We ran DFT (PBEsol) on the (110) face of RuNiAl2 [P4/mmm] (d_slab = 10.5 Å) and found that its work function is 4.89 eV.

We ran DFT (PBEsol) on a (110)-oriented film of InAs (approximately 9 Å thick, with N on the outermost As sites) and found that its ionisation energy is 4.84 eV.